the dysprosium platinum antimonide DyPtSb in I-4m2, no. 119 was studied in MGGAC, where its electronic density of states near the Fermi level (within about 0.4 eV) equals 1.134 states/eV per atom and its maximum local spin moment equals 4.648 μ_B.